First-principles data

When Mo(CO)6 adsorbed on a full inhibitor layer of benzenethiol (bound by PhSH + OH* → C6H5S* + H2O; 2.7 per nm²), less one molecule per cell, on non-crystalline Al₂O₃ with 7.2 surface OH groups per square nanometer (1.11 nm² surface unit cell) is calculated with transition-state theory on rev-vdW-DF2//r2SCAN+rVV10 (remark: not checked against measurements; a better pose may have been missed; one patch of a glass that a learned potential made; the slab has a lower form; with estimated vibrations), the activation energy for molecular desorption from the Arrhenius equation at 250 °C is 0.51 eV, the log10 of the molecular desorption rate constant in s⁻¹ at 150 °C is 11.4 and the log10 of the molecular desorption rate constant in s⁻¹ at 250 °C is 12.6.
We ran r2SCAN+rVV10//rev-vdW-DF2 on H₂(a) + Cl(a) → HCl(a) + H(a) on Ir(111) (remark: not checked against measurements) and found that its reaction energy for separately adsorbed reactants and products is 0.17 eV.
We ran r2SCAN on an O atom (bonded to 1 In, 1 Ga and 1 Zn; 2.92 Å from the defect) at an O vacancy holding one H (charge +1; as H on metal; the missing O was bonded to 1 In and 3 Zn; nearest metals Zn at 2.0 Å, In at 2.1 Å, Zn at 2.4 Å, Zn at 2.5 Å and Zn at 3.4 Å) in a-In–Ga–Zn–O with cation ratio In:Ga:Zn = 3:1:2 (remark: not checked against measurements; a learned potential made the glass; without the cell's charged background, about 0.2 eV higher per unit of positive charge; with the core hole its sign may differ) and found that its O 1s binding energy shift in the initial-state approximation, relative to the O mean in the pristine film is -0.25 eV and its defect-induced initial-state shift in the O 1s binding energy of the same atom is 0.18 eV.
We ran transition-state theory on r2SCAN+rVV10 on the reaction O-[C4H12NSi]* + MoCl5 → O-MoCl4* + [C4H12NSi]Cl at a full inhibitor layer of bis(dimethylamino)dimethylsilane (bound by SiMe2(NMe2)2 + H* → SiC4H12N* + C2H7N; 1.7 per nm²) on amorphous HfO2 with 6.7 OH per nm² (1.19 nm² cell, gas at 10 Pa) (remark: not checked against measurements; an unconfirmed saddle; one patch of a glass that a learned potential made; other bonds change too; with estimated vibrations) and found that its lg(A/s⁻¹) for the forward reaction of the adsorbed reactant, T = 400 °C is 11.2 and its log10 of the forward rate constant from the adsorbed state (s⁻¹) at 400 °C is 6.6.
We ran r2SCAN on the Σ9 (111)/(-1-15)[1-10] asymmetric tilt grain boundary in rock-salt ZrN (remark: not checked against measurements) and found that its work of separation is 2.63 J m⁻².
We ran a mean-field microkinetic model on rev-vdW-DF2 (worse than guessing on published processes) on thermal ALD of Rh on Rh(111) from [RhCl(PF3)2]2, then NH3, then H2 (doses: 10 Pa for 2 s then 100 Pa for 10 s then 100 Pa for 10 s, with 5 s purges) (remark: this model missed its lab check) and found that its bottom of the ALD process temperature window, scan of 50–400 °C is 100 °C and its upper edge of the ALD window within the scanned range of 50 to 400 °C is 400 °C.
When the etch step (*NH)(*O)SiF2 + H2O(g) → (*NH)SiF2(OH) + *OH (H2O breaking the Si-O back bond; once the site has reacted with 1 HF) on amorphous Si₂N₂O terminated with 1.7 NH₂, 3.4 OH and 3.4 NH groups per nm² (at the Si that starts bonded to F at 1.58, F at 1.60, O at 1.62 and N at 1.68 Å, whose 1.62 Å bond breaks, 1.18 nm² cell) is calculated with RPBE//r2SCAN+rVV10 (remark: not checked against measurements; its edge-sharing tetrahedra may be unusually reactive; one patch of a glass that a learned potential made; one site of one small amorphous model; the surface is metastable, as it has a lower form), the energy change on forming the product from the separated reactants is 0.49 eV.
We ran ωB97M-V/SMD//B3LYP-D4 on the oxidation of Ge(GeH₃)₂(OH)–SiH₃ (SiGe model cluster) at the Ge–Si bond by CH3COOOH(aq) (explicit solvation by 3 extra waters, 1 molar etchant, oxidation in more than one elementary step) (remark: this method missed its lab check) and found that its E_elec(RC) rel. to isolated reactants is -44.5 kJ mol⁻¹, its electronic energy of the intermediate relative to the separated reactants (with the bond whole) is -8.4 kJ/mol, its electronic energy of the second transition state relative to the separated reactants (Ge-O forms, Ge-Si breaks and O-O breaks) is 8.4 kJ/mol and its E_elec(PC) rel. to isolated reactants is -499.9 kJ mol⁻¹.